Computed values

Q: What does PBEsol at r²SCAN's lattice give for N incorporated on the O sublattice in zincite (OZn) (0 charge state, slightly distorted from C3v to Cs)?
A: The ⟨d(N–Zn)⟩ over 4 Zn neighbors of the defect N is 1.929 Å.